Calculated properties

romarchite (SnO), -2% [110] uniaxial strain / HSE06+D3(BJ) (remark: without LO-TO splitting) / highest-frequency Γ mode without LO–TO splitting 532 cm-1
In2GaBSb2P2 (Pmm2) / r²SCAN-L / density of electronic states g(E) within roughly 0.2 eV on either side of the Fermi level 0.146 states/eV per atom